amorphous SiO2 with an OH coverage of 4.1 nm⁻², etch step (*O)2SiF(OH) + HF(g) + HF(g) → (*O)SiF2(OH) + *OH + HF(g) (HF breaking the Si-O back bond, with a second HF as the proton's relay), site with one Si atom initially bonded to one F (1.59 Å) and three O (1.59, 1.61, 1.63 Å), 1.45 nm² surface cell by transition-state theory on r²SCAN+rVV10 (remark: this method missed its lab check on barriers; one patch of a glass that a learned potential made; one site of one small amorphous model; the reference surface relaxed to a lower form; the surface is metastable, as it has a lower form) => log10 of the kinetic constant in s⁻¹ for the adsorbed molecule passing over the barrier at 25 °C -0.9, log10 of the kinetic constant in s⁻¹ for the adsorbed molecule passing over the barrier at 250 °C 4.3, log10 of the kinetic constant in s⁻¹ for the adsorbed molecule passing over the barrier at 600 °C 7.0
H-covered Si(001)-2×1, with its top layer of Ge, reaction H* + H* → H2(g) (recombinative desorption) with one atom from each of two neighbouring top atoms that aren't dimerised (GeH-H and GeH-H), 2.36 nm² slab cell by transition-state theory on r²SCAN+rVV10 (remark: this method missed its lab check on barriers; a lower path may exist) => log10 k (k in s⁻¹) at 400 °C -2.4, log10 k (k in s⁻¹) at 600 °C 1.5, log10 k (k in s⁻¹) at 800 °C 3.9, log10 k (k in s⁻¹) at 1000 °C 5.5
Si(111) with a monolayer of H (one on each outermost Si atom), etch step (*Si)GeH2F + HF(g) + H2O(g) → *SiH + GeH2F2(g) + H2O(g) (HF breaking the last Ge-Si back bond, with H2O as the proton's relay), periodic slab with a lateral area of 1.15 nm² by transition-state theory on r²SCAN+rVV10 (remark: this method missed its lab check on barriers) => log base 10 of the per-second reaction rate constant of the adsorbed species at 25 °C -19.5, log base 10 of the per-second reaction rate constant of the adsorbed species at 250 °C -6.7, log base 10 of the per-second reaction rate constant of the adsorbed species at 600 °C 0.1